Calculated properties

isolated neutral Tc–Au atom pair, spin treatment: unrestricted, state: lowest found by scalar-relativistic r²SCAN → N↑ − N↓ at 0.9 Å separation 2, N↑ − N↓ at 1 Å separation 2, N↑ − N↓ at 1.1 Å separation 2, N↑ − N↓ at 1.2 Å separation 2, N↑ − N↓ at 1.3 Å separation 2, N↑ − N↓ at 1.4 Å separation 2
isolated neutral Y–Pd atom pair, spin treatment: unrestricted, state: lowest found by scalar-relativistic r²SCAN → N↑ − N↓ at 0.8 Å separation 1, N↑ − N↓ at 0.9 Å separation 1, N↑ − N↓ at 1 Å separation 1, N↑ − N↓ at 1.1 Å separation 1, N↑ − N↓ at 1.2 Å separation 1, N↑ − N↓ at 1.3 Å separation 1